{"compound": "CsCl-type LiPd", "space_group": "Pm-3m", "system": "+3% biaxial strain in the (111) plane, other dimensions held", "method": "DFT (r2SCAN)", "lowest optical-branch frequency at the BZ center (negative for an imaginary mode) [cm⁻¹]": 333.1}
{"compound": "tetragonal Sc₄RuCo", "space_group": "I422", "method": "DFT (r2SCAN)", "lowest optical-branch frequency at the BZ center (negative for an imaginary mode) [cm⁻¹]": 79.40}
{"compound": "hexagonal ZnWN₂", "space_group": "P6₃mc", "method": "DFT (r2SCAN)", "lowest optical-branch frequency at the BZ center (negative for an imaginary mode) [cm⁻¹]": 50.00}
{"compound": "CsAgS", "space_group": "P4/nmm", "method": "MACE-MPA-0 (machine-learned potential)", "lowest optical-branch frequency at the BZ center (negative for an imaginary mode) [cm⁻¹]": 35.62}
{"compound": "tetragonal Co₃ZnAl₂", "space_group": "P4/mmm", "method": "DFT-PBEsol", "lowest optical-branch frequency at the BZ center (negative for an imaginary mode) [cm⁻¹]": 158.8}
{"compound": "Ti2GaN", "space_group": "R3m", "method": "PET-OMAD-S (machine-learned potential)", "lowest optical-branch frequency at the BZ center (negative for an imaginary mode) [cm⁻¹]": 114.6}
{"compound": "rhombohedral InGa₂BAs₄", "space_group": "R3m", "method": "MACE-MPA-0 (machine-learned potential)", "lowest optical-branch frequency at the BZ center (negative for an imaginary mode) [cm⁻¹]": 37.72}
{"compound": "AsH", "space_group": "Ama2", "method": "vdW-DF2", "lowest optical-branch frequency at the BZ center (negative for an imaginary mode) [cm⁻¹]": 44.53}